First-principles data

When gaseous Se(NH2)(NEt2)⁺ (doublet, cation of: amido(diethylamido)selenium) is calculated with ωB97X-D3(BJ) (remark: the ion is at best metastable), the Se Hirshfeld charge is 0.42 e, the amido ligand charge (Hirshfeld) is 0.11 e, the diethylamido (NEt2) Hirshfeld group charge is 0.46 e, the Se Hirshfeld spin population is 0.36, the amido ligand spin population (Hirshfeld) is 0.03 and the Hirshfeld spin population on the NEt2 ligand is 0.62. When Ni-doped Mo(110)/bilayer graphene coincidence interface (interfacial area of 1.12 nm² per solute, 16:22 surface-cell matching, rotated 6.2°, strains of -0.1% and -2.6% applied to the graphene) is calculated with rev-vdW-DF2 (remark: the same calculation in r2SCAN missed its lab check; an idealized interface, with no sites tried inside the graphene), the Rice-Wang embrittlement energy per solute atom, signed negative for embrittlers and positive for cohesion enhancers, solute ending up on the Mo fracture surface is 0.08 eV.